{"compound": "gaseous tetrachlorooxotungsten (WOCl4)", "system": "W atom (bonded to O and 4 Cl), one molecule in free space", "method": "RPBE ΔSCF on r2SCAN+rVV10 geometries", "remark": "its lab check passed, but lacked some of these elements; its calibration, in a metal, may not carry over; functionals disagree widely; less sure for a transition metal in a compound", "tungsten 4f7/2 ionisation energy referred to the vacuum level and calibrated against one measured line [eV]": 42.41}
{"compound": "Lu-substituted AlN in the rocksalt structure (Lu cation-site fraction 25%)", "system": "fully relaxed, single Al₃₆Lu₁₂N₄₈ SQS", "method": "LDA", "remark": "the same calculation in r2SCAN+rVV10 missed its lab check", "energy relative to the wurtzite phase [meV per formula unit]": 195.9}
{"compound": "gaseous TeOF2⁺", "system": "doublet, cation of: difluorooxotellurium", "method": "ωB97X-D3(BJ)", "Hirshfeld charge q(Te) [e]": 1.18, "Hirshfeld charge q(O) [e]": -0.01, "per-atom F Hirshfeld charge [e]": -0.09, "Hirshfeld spin population on the Te atom": 0.04, "Hirshfeld spin population on the O atom": 0.93, "Hirshfeld spin density on each fluorine atom": 0.01}
{"compound": "reaction IrH(PF3)4(g) → 1/3 Ir2P(s) + 1/3 Ir(s) + 11/3 PF3(g) + HF(g)", "method": "RPBE//rev-vdW-DF2", "remark": "this method missed its lab check, putting depositions too far uphill", "E_elec(products) − E_elec(reactants) [eV]": 1.73, "reaction free energy ΔG(T = 200 °C, p_i = 1 bar for each gas) [eV]": -1.20, "reaction free energy ΔG(T = 300 °C, p_i = 1 bar for each gas) [eV]": -1.77, "reaction free energy ΔG(T = 400 °C, p_i = 1 bar for each gas) [eV]": -2.32}
{"compound": "La-substituted AlN in the rocksalt structure (La cation-site fraction 8.33%)", "system": "fully relaxed, single Al₄₄La₄N₄₈ SQS", "method": "r²SCAN", "remark": "the same calculation in r2SCAN+rVV10 missed its lab check", "energy relative to the wurtzite phase [meV per formula unit]": 440.7}
{"compound": "beta-Si3N4", "space_group": "P63/m", "system": "C on Si's site next to C on Si's site, charge -1, spin 1/2, about C1 symmetry, nucleus: Si with 4 N at 1.72 to 1.76 Å, 2.77 Å from the atom with the most spin", "method": "HSE", "remark": "this charge is never the stable one; the isotropic part lacks core polarization", "eigenvalue of A(²⁹Si) closest to zero [MHz]": -50.3, "middle principal silicon-29 HFC value by magnitude [MHz]": -50.7, "largest-magnitude principal component of A(²⁹Si) [MHz]": -60.4}
{"compound": "glassy InGaZnO₄", "system": "O atom (bonded to 2 In, 1 Ga and 1 Zn; to 1 In, 1 Ga and 1 Zn without the defect; 3.61 Å from the defect) at interstitial H (charge +1; as a hydroxyl; nearest metals Zn at 2.5 Å, Zn at 2.5 Å, In at 2.6 Å, In at 2.8 Å and In at 3.1 Å)", "method": "r²SCAN", "remark": "not checked against measurements; a learned potential made the glass; includes a lasting rearrangement of the glass; without the cell's charged background, about 0.2 eV higher per unit of positive charge; with the core hole its sign may differ", "ΔE_B(O 1s, initial state) with respect to the pristine-film O average [eV]": 0.28, "ΔE_B(O 1s, initial state) with respect to the same site in the defect-free cell [eV]": 0.10}
{"compound": "gas-phase ion-pair formation e⁻ + iPrCpH → C5H5⁻ (SMILES [C]1=CC=CC1) + iPr⁺ + e⁻", "system": "parent molecule: 1-isopropylcyclopentadiene", "method": "B2GP-PLYP-D3(BJ)//ωB97X-D3(BJ)", "remark": "not checked against measurements", "thermochemical threshold at 0 K [eV]": 10.55}